| formula | space group | system | method | result |
|---|---|---|---|---|
| RuPtNiAl3 | P4mm | (110) surface, 6.4 Å film | DFT (r2SCAN) | mean distance to the nearest neighbour 2.505 Å; distance between the film's outermost nuclei 4.445 Å; shortest distance between two atoms 2.379 Å |
| Pd3W | - | thin (100)-oriented layer, approximately 9 Å in thickness, {0001}-oriented in the parent hexagonal frame, gold in place of the outermost palladium | DFT-PBEsol | mean distance to the nearest neighbour 2.653 Å; height between the outermost atoms 7.156 Å; distance from a replaced site to the nearest atom of the rest of the film 2.706 Å |
| (100)-oriented Bi2OSc4 surface | I4/mmm, #139 | film thickness 8.6 Å | DFT-PBEsol | mean distance to the nearest neighbour 2.487 Å; distance between the film's outermost nuclei 7.046 Å; shortest distance between two atoms 2.089 Å |
| (010)-oriented Au5Ca6Pd surface | Cmmm, #65 | film thickness 7.5 Å | DFT (r2SCAN) | mean distance to the nearest neighbour 3.019 Å; distance between the film's outermost nuclei 5.012 Å; shortest distance between two atoms 2.951 Å |